According to r²SCAN, Y$_4$Rh$_7$Bi$_6$ (Im$\bar{3}$m) has an interband ε2 (3 eV) of 12 and an interband ε2 (5 eV) of 10.

According to r²SCAN, ErNiBC (P4/nmm) has a unscreened plasma energy of free electrons of 3.53 eV, a lowest plasmon of 18.53 eV, a sunlight absorbed by an opaque piece of 50 %, a daylight through a 10 nm film of 27 %, a width of hyperbolic range of 0.00 eV and a mean interband ε2 from 800 to 2500 nm of 19.